First-principles data

rhombohedral NdKS₂ (R-3m), substitutional Mg impurity at the Nd site (Mg(Nd)) by r2SCAN+rVV10 with HSE06 band edges (remark: further charges may be stable) => unpaired electrons outside 4f shells (charge +1) 0.00, unpaired electrons outside 4f shells (charge 0) 1, unpaired electrons outside 4f shells (charge -1) 0.00
NaSmSe2 (R-3m), Zr on Sm's site by r2SCAN+rVV10 with HSE06 band edges (remark: further charges may be stable) => unpaired electrons outside 4f shells (charge +1) 0.00, unpaired electrons outside 4f shells (charge 0) 1
trigonal Mg₂Na₁₄Te₉ (P-3), substitutional Pr impurity at the Na site (Pr(Na)), site 6g at 0.02 0.35 0.09 by r2SCAN+rVV10 with HSE06 band edges (remark: further charges may be stable) => unpaired electrons outside 4f shells (charge +2) 0.00, unpaired electrons outside 4f shells (charge +1) 1, unpaired electrons outside 4f shells (charge 0) 2
rhombohedral TiSc₂CaO₆ (R3), substitutional Tm impurity at the Ca site (Tm(Ca)) by r2SCAN with HSE06 band edges (remark: further charges may be stable) => unpaired electrons outside 4f shells (charge +1) 0.00, unpaired electrons outside 4f shells (charge 0) 1
hexagonal Ba₃Te₂O₉ (P6₃/mmc), substitutional Tb impurity at the Ba site (Tb(Ba)), site 2c at 1/3 2/3 0.25 by r2SCAN with HSE06 band edges => unpaired electrons outside 4f shells (charge +1) 0.00, unpaired electrons outside 4f shells (charge 0) 1, unpaired electrons outside 4f shells (charge -1) 0.00
MgGaF5 (C2221), Er on Mg's site by r2SCAN with HSE06 band edges => unpaired electrons outside 4f shells (charge +1) 0.00, unpaired electrons outside 4f shells (charge 0) 1, unpaired electrons outside 4f shells (charge -1) 0.00
Tb3CuSnS7 (P63), Tb vacancy by r2SCAN with HSE06 band edges => unpaired electrons outside 4f shells (charge +1) 0.00, unpaired electrons outside 4f shells (charge -1) 0.00, unpaired electrons outside 4f shells (charge -2) 1, unpaired electrons outside 4f shells (charge -3) 0.00
Ge3N4 (P31c), Nd on Ge's site, site 6c at 0.08 0.51 0 by r2SCAN with HSE06 band edges => unpaired electrons outside 4f shells (charge +3) 0.00, unpaired electrons outside 4f shells (charge 0) 1, unpaired electrons outside 4f shells (charge -1) 0.00
orthorhombic SnBaS₃ (Pnma), substitutional Ho impurity at the Ba site (Ho(Ba)) by r2SCAN+rVV10 with HSE06 band edges (remark: further charges may be stable) => unpaired electrons outside 4f shells (charge +1) 0.00, unpaired electrons outside 4f shells (charge 0) 1
β-Si3N4 (P63/m), Er on Si's site by r2SCAN with HSE06 band edges (remark: further charges may be stable) => unpaired electrons outside 4f shells (charge 0) 1, unpaired electrons outside 4f shells (charge -1) 0.00
NdSF (P4/nmm), Gd on Nd's site by r2SCAN with HSE06 band edges (remark: Its formation energy is below zero at every Fermi level, so either the crystal takes up this defect in bulk, or a competing phase that would limit it isn't listed, or that is only the error of Gd's chemical potential) => unpaired electrons outside 4f shells (charge +1) 1, unpaired electrons outside 4f shells (charge 0) 0.00
orthorhombic PtNa₂Se₂ (Cmc2₁), substitutional Dy impurity at the Na site (Dy(Na)), site 4a at 0 0.06 0 by r2SCAN with HSE06 band edges (remark: further charges may be stable) => unpaired electrons outside 4f shells (charge +2) 0.00, unpaired electrons outside 4f shells (charge +1) 1, unpaired electrons outside 4f shells (charge 0) 0.00
hexagonal CuTb₃SiSe₇ (P6₃), Tb vacancy (V(Tb)) by r2SCAN with HSE06 band edges (remark: further charges may be stable) => unpaired electrons outside 4f shells (charge +1) 0.00, unpaired electrons outside 4f shells (charge -1) 0.00, unpaired electrons outside 4f shells (charge -2) 1, unpaired electrons outside 4f shells (charge -3) 0.00
monoclinic PmPr₂Cs₃S₆ (C2/m), substitutional Tb impurity at the Pr site (Tb(Pr)) by r2SCAN+rVV10 with HSE06 band edges => unpaired electrons outside 4f shells (charge +2) 0.00, unpaired electrons outside 4f shells (charge +1) 1, unpaired electrons outside 4f shells (charge 0) 0.00
chalcopyrite CdGeP₂ (I-42d), substitutional Er impurity at the Cd site (Er(Cd)) by r2SCAN with HSE06 band edges => unpaired electrons outside 4f shells (charge +1) 0.00, unpaired electrons outside 4f shells (charge 0) 1
Ruddlesden-Popper Ti₂Ca₃O₇, substitutional Gd impurity at the Ca site (Gd(Ca)), site 4a at 0 0.25 0 by r2SCAN with HSE06 band edges (remark: further charges may be stable; Its formation energy is below zero at every Fermi level, so either the crystal takes up this defect in bulk, or a competing phase that would limit it isn't listed, or that is only the error of Gd's chemical potential) => unpaired electrons outside 4f shells (charge +1) 0.00, unpaired electrons outside 4f shells (charge 0) 1
monoclinic K₄B₁₀O₁₉H₄ (C2/c), substitutional Pm impurity at the K site (Pm(K)), site 8f at 0.22 0.39 0.35 by r2SCAN with HSE06 band edges => unpaired electrons outside 4f shells (charge +2) 0.00, unpaired electrons outside 4f shells (charge +1) 1, unpaired electrons outside 4f shells (charge 0) 0.00, unpaired electrons outside 4f shells (charge -1) 1, unpaired electrons outside 4f shells (charge -2) 0.00
triclinic Pr₅Si₂O₁₇Se₃F (P-1), substitutional Mg impurity at the Pr site (Mg(Pr)), site 2i at 0.31 0.92 0.14 by r2SCAN with HSE06 band edges => unpaired electrons outside 4f shells (charge +3) 0.00, unpaired electrons outside 4f shells (charge 0) 1, unpaired electrons outside 4f shells (charge -1) 0.00
triclinic In₂ZnTeSe₃ (P1), substitutional Ho impurity at the In site (Ho(In)), site 1a at 0.26 0.77 0.51 by r2SCAN+rVV10 with HSE06 band edges => unpaired electrons outside 4f shells (charge +1) 1, unpaired electrons outside 4f shells (charge 0) 0.00
W2MoSe2S4 (P-6m2), Sm on W's site by r2SCAN+rVV10 with HSE06 band edges (remark: further charges may be stable) => unpaired electrons outside 4f shells (charge 0) 1
HoCuS₂ (Pnma), Cu on the Ho site by r2SCAN with HSE06 band edges (remark: further charges may be stable) => unpaired electrons outside 4f shells (charge -1) 1, unpaired electrons outside 4f shells (charge -2) 0.00
AgMgGaF₆ (P3̄1c), Pr at the Ag position by r2SCAN with HSE06 band edges (remark: further charges may be stable) => unpaired electrons outside 4f shells (charge +2) 0.00, unpaired electrons outside 4f shells (charge +1) 1
Na5Nd4Si4O16F (I-4), Mg on Nd's site by r2SCAN with HSE06 band edges (remark: further charges may be stable) => unpaired electrons outside 4f shells (charge 0) 1, unpaired electrons outside 4f shells (charge -1) 0.00
AgSnO(PO₄) (C2/c), Dy at the Ag position by r2SCAN with HSE06 band edges (remark: further charges may be stable) => unpaired electrons outside 4f shells (charge +2) 0.00, unpaired electrons outside 4f shells (charge +1) 1
KTaP₂O₆(P₂O₇) (P2₁2₁2₁), Tm at the K position by r2SCAN with HSE06 band edges (remark: further charges may be stable) => unpaired electrons outside 4f shells (charge +2) 0.00, unpaired electrons outside 4f shells (charge +1) 1
orthorhombic ZrO₂ (Pca2₁), substitutional Gd impurity at the Zr site (Gd(Zr)) by r2SCAN with HSE06 band edges => unpaired electrons outside 4f shells (charge +1) 0.00, unpaired electrons outside 4f shells (charge 0) 1, unpaired electrons outside 4f shells (charge -1) 0.00
orthorhombic Ca₃B₂N₄ (Pnnm), substitutional Pm impurity at the Ca site (Pm(Ca)), site 2a at 0 0 0 by r2SCAN with HSE06 band edges (remark: further charges may be stable) => unpaired electrons outside 4f shells (charge +1) 0.00, unpaired electrons outside 4f shells (charge 0) 1
cubic SnMg₂, substitutional Ho impurity at the Mg site (Ho(Mg)) by r2SCAN with HSE06 band edges => unpaired electrons outside 4f shells (charge +1) 0.00, unpaired electrons outside 4f shells (charge 0) 1
monoclinic ScCa₂SbO₆ (P2₁/c), substitutional Pr impurity at the Ca site (Pr(Ca)) by r2SCAN with HSE06 band edges => unpaired electrons outside 4f shells (charge +1) 0.00, unpaired electrons outside 4f shells (charge 0) 1, unpaired electrons outside 4f shells (charge -1) 0.00
Ba2SiSe4 (P21/m), Tm on Ba's site, site 2e at 0.21 0.25 0.04 by r2SCAN+rVV10 with HSE06 band edges => unpaired electrons outside 4f shells (charge +1) 0.00, unpaired electrons outside 4f shells (charge 0) 1, unpaired electrons outside 4f shells (charge -1) 0.00, unpaired electrons outside 4f shells (charge -3) 0.00